CO adsorbed on the Co (0001) facet | rev-vdW-DF2 | nearest surface Co distance from adsorbate C: 1.97 angstrom | internal C-O bond length of the adsorbate: 1.19 angstrom